Simulation summary

amorphous In-Ga-Zn oxide (In:Ga:Zn = 2:2:1), Ga atom (bonded to 4 O; 3.48 Å from the defect) at interstitial H (charge -1; as H on metal; nearest metals Ga at 1.6 Å, In at 2.7 Å, Zn at 2.8 Å, In at 3.1 Å and Ga at 3.5 Å)
functional: r²SCAN
remark: not checked against measurements; a learned potential made the glass; usually not the lowest form at this charge; includes a lasting rearrangement of the glass; without the cell's charged background, about 0.2 eV higher per unit of positive charge; with the core hole its sign may differ
initial-state Ga 1s core-level shift (CLS) from the mean Ga binding energy in the defect-free film: -0.19 eV
defect-induced initial-state shift in the Ga 1s binding energy of the same atom: -0.07 eV

CO2* on Hf/N-terminated HfN(100)
functional: detailed balance with unit sticking on RPBE//rev-vdW-DF2
remark: the same calculation in rev-vdW-DF2 missed its lab check on binding energies; the program warned about an electronic state
log10 k_des (s⁻¹) at 200 °C: 5.0
log10 k_des (s⁻¹) at 300 °C: 6.9
log10 k_des (s⁻¹) at 400 °C: 8.2

interstitial hydrogen near the interface between Al2O3 and Si(001), 0.2 Å into the Si from interface 2, the lower (001) face of Si against Al2O3, bonded to 1 O at charge +1, bonded to 1 Si at charge -1
functional: r²SCAN
remark: one site in one model; a metastable level in HSE06; not converged with the cell's size; its depth differs with its charge; the same calculation in HSE06 missed its lab check
thermodynamic transition level ε(+1/0) relative to the Si valence band maximum: 0.56 eV

dried amorphous SiO2, with strained, exposed Si and 1.4 free OH per nm², C atom (in C7H5CoO2; bonded to H, 2 C and Co; one of 5 alike) of reacted CoCp(CO)2 (inserted into a surface Si-O bond), coverage 0.69 per nm²
functional: r2SCAN ΔSCF on r2SCAN+rVV10 geometries
remark: its lab check passed, but had no case like this; one small patch, and a learned potential made the glass; the surface is metastable, as it has a lower form; other products may be lower
C 1s core ionization energy (relative to the vacuum level of the surface with no adsorbate, calibrated using one experimental peak): 291.06 eV

loss of one H atom from adsorbed NHNH to the N/Ti-terminated TiN(100) surface, leaving NHN* and H*
functional: harmonic transition-state theory on r2SCAN+rVV10//rev-vdW-DF2
remark: the same calculation in rev-vdW-DF2 missed its lab check on barriers
decadic logarithm of the forward rate coefficient in s⁻¹ at 200 °C: -1.9
decadic logarithm of the forward rate coefficient in s⁻¹ at 300 °C: 0.6
decadic logarithm of the forward rate coefficient in s⁻¹ at 400 °C: 2.5
log10 of the backward rate constant in site⁻¹ s⁻¹ at 300 °C and unit coverages: 6.4
log₁₀ of the surface reaction probability per collision from the gas phase at 300 °C: 0.0

O–P bond cleavage in adsorbed PO, leaving O* and P*, on RuAl(100) with Al termination
functional: optB88-vdW//rev-vdW-DF2
remark: the same calculation in rev-vdW-DF2 missed its lab check
activation energy (Ea) relative to the adsorbed reactant state: 0.35 eV

Al,Ce-codoped polar orthorhombic (Pca2_1) ZrO2 with Al on 6.25% and Ce on 3.12% of the cation sites and compensating vacancies on 1.56% of the O sites, stress-free, one Zr29Al2CeO63 SQS, monodomain, 1 = long axis, 3 = polarization direction with fluorite as the nonpolar reference
functional: HSE06
remark: not checked against measurements
piezoelectric tensor component e33: -1.39 C/m2
piezoelectric tensor component e31: -1.60 C/m2
piezoelectric tensor component e32: -1.58 C/m2
piezoelectric tensor component e15: -0.20 C/m2
piezoelectric tensor component e24: 0.77 C/m2

gas-phase reaction Si(CH3)2(N(CH3)2)2 + SiCl(OSiH3)3 → SiCl(CH3)2(N(CH3)2) + Si(OSiH3)3(N(CH3)2), second reactant: a molecular model of a chloride; surface modeled: silica
functional: PW6B95-D3(BJ)//ωB97X-D3(BJ)
remark: not checked against measurements
enthalpy of reaction at 298 K: -27.1 kJ mol⁻¹

the gas-phase ion-pair formation e⁻ + InCl(OH)2 → In(OH)2⁺ + Cl⁻ + e⁻
functional: ωB97M-V//ωB97X-D3(BJ)
remark: not checked against measurements
0 K thermochemical threshold energy: 7.90 eV

gas-phase dissociative ionization e⁻ + ZnEt(NiPr2) → Zn(NiPr2) + C2H5⁺ + 2 e⁻
functional: ωB97M-V//ωB97X-D3(BJ)
remark: not checked against measurements
0 K thermochemical threshold energy: 11.03 eV

monolayer of MoS2, then modified (S replaced by O: 2.9 per nm²), recoil ejection of MoO from the surface, kick along the outward normal to the group MoO as a whole with ligands that it shared with its neighbours, which has 4 Mo-S, 1 Mo-O and 2 O-Mo bonds to the surface and whose Mo lies 1.66 Å below the highest atom, 1.40 nm² cell at 0 K
functional: r²SCAN
remark: not checked against measurements
ΔE for removal of neutral MoO to infinity (all atoms frozen): 15.39 eV

reaction Ta((CH3)3CN)(N(CH3)2)2(NH)* → Ta((CH3)3CN)(N(CH3)2)2N* + H* on N-terminated ε-TaN(10-11)
functional: rev-vdW-DF2
dTS(N-H), breaking bond: 1.44 Å
imaginary frequency of the transition state (magnitude, rigid slab): 1384 1/cm
q_Bader(ads) at the TS: -1.20 e
ΔZPE‡ (forward): -0.16 eV